Simulation summary

OH-terminated m-ZrO2(-111) (4.5 bridging OH nm⁻²), surface Zr atom (bonded to 6 O, and to C of the adsorbate; 1.6 Å below the adsorbate-free surface's top heavy atom) beside intact adsorbed CO, surface concentration Γ = 0.75 nm⁻² | HSE06 ΔSCF on r²SCAN+rVV10 geometries (remark: its lab check passed, but had no case like this; less sure for a transition metal in a compound) | EB(Zr 3d5/2) − EB(substrate Zr 3d5/2): -0.23 eV
hydroxylated α-Al2O3(0001), with 15.3 bridging OH per nm², Zr atom (in C9H24N3Zr; bonded to 3 N, and to 3 O of the surface) of the adsorbed product of the step O-H* + Zr(NEtMe)4 → O-Zr(NEtMe)3* + HNEtMe, coverage 0.73 per nm² | HSE06 ΔSCF on r²SCAN+rVV10 geometries (remark: not checked against measurements; the product may have lower forms; less sure for a transition metal in a compound) | core-level Zr 3d5/2 binding-energy shift (relative to Zr bonded to 4 N in gaseous Zr(NEtMe)4): -0.74 eV
OH-terminated m-HfO2(001) (7.6 bridging OH nm⁻²), Zr atom (in C11H24N3Zr; bonded to 3 N and 2 C, and to 2 O of the surface) of reacted ZrCp(NMe2)3 (turned into C11H24N3Zr (with H from the slab, on Hf and O)), surface concentration Γ = 0.95 nm⁻² | PBEsol ΔSCF on r²SCAN+rVV10 geometries (remark: not checked against measurements; other products may be lower; less sure for a transition metal in a compound) | Zr 3d5/2 chemical shift relative to Zr bonded to 3 N and 5 C in gaseous cyclopentadienyltris(dimethylamido)zirconium: 0.48 eV
(0001) face of beta-Si3N4 bearing 6.0 OH and 6.0 NH species per square nanometre, Zr atom (in C12H33N4Zr; bonded to 4 N, and to O of the surface) of reacted Zr(NEtMe)4 (turned into C12H33N4Zr (with H from the slab, on O)), surface concentration Γ = 0.67 nm⁻² | HSE06 ΔSCF on r²SCAN+rVV10 geometries (remark: not checked against measurements; the surface is metastable, as it has a lower form; other products may be lower; less sure for a transition metal in a compound) | core-level Zr 3d5/2 binding-energy shift (relative to Zr bonded to 4 N in gaseous Zr(NEtMe)4): 0.54 eV